Computed values

[B3LYP-D4/C-PCM with no outer waters] aqueous [TiO(C2H3NO2)(OH)2]²⁻, distorted square pyramidal, singlet, ligand bound by 1 O on N and 1 carbonyl O; ligand, in any protonation state: acetohydroxamate: bond length from Ti to the ligand's O on N = 1.989 Å, bond length from Ti to the ligand's carbonyl O = 2.074 Å, titanium–oxo bond distance = 1.700 Å, d_min(Ti–OH) = 1.932 Å, longest Ti–OH bond length = 1.950 Å